First-principles data

LDA gives Pd3PtS8 (space group P-3m1) (remark: doubtful: it includes the strain energy of another functional's geometry) an enthalpy of mixing ΔH_mix from the P-3m1 end members PdS2 and PtS2 of 6.555 meV per atom.